First-principles data

Within DFT (r2SCAN), Hf5ZrN3 [C2/m, no. 12] is found to have a mean Bader charge (Hf) of 0.97 e, a mean Bader charge (Zr) of 1.20 e and a mean Bader charge (N) of -2.02 e.
Within DFT (r2SCAN), Sc6As3PS2 [C2/m, no. 12] (remark: metallic, and in good metals electrons carry most of the heat) is found to have a bulk over shear modulus of 1.43, a longitudinal sound speed of 6.65 km/s, a transverse sound speed of 4.00 km/s, a mean sound speed of 4.42 km/s, a Debye temperature of 491 K and a minimum lattice thermal conductivity of 1.1 W/(m K).
KBaAg2Te4 [I4mm, no. 107] was studied in r²SCAN+rVV10, where its mean Bader basin volume (K) equals 21.1 Å³, its mean Bader basin volume (Ag) equals 21.5 Å³, its mean Bader basin volume (Ba) equals 27.0 Å³ and its mean Bader basin volume (Te) equals 38.6 Å³.
CaRu4B4 [P42/n] was studied in DFT (r2SCAN), where its volume equals 12 Å³/atom.